DFT results

Cu3AgZn2Si2Te8 (C2, no. 5)
functional: HSE06
remark: doubtful: it includes the strain energy of another functional's geometry
alloy formation enthalpy from the I-42m parent compounds Cu2ZnSiTe4 and Ag2ZnSiTe4: 4.640 meV per atom